Computed values

VASP (PBEsol with hybrid band edges) predicts that Ge, doped with 10^19.92 cm⁻³ Ga, grown at 720 °C with 10^−1 bar of hydrogen, annealed at 300 °C has a decimal logarithm of the hole number density per cubic centimetre of 19.92, an acceptor ionization energy of 0.00817 eV, a log10 of the compensating charge density in e/cm³ of 12.18 and a chemical-potential supersaturation of -0.353 eV. r2SCAN+rVV10 gives Ca₂BiF (space group P2₁/c) a theoretical band gap E_g of 1.48 eV.